Computed values

GaInSTe₂ in No. 9, (001) biaxial strain, ε = -1% / LDA / energy relative to the unstrained cell: 1.363 meV/atom / mean in-plane stress, positive in tension: -0.785 GPa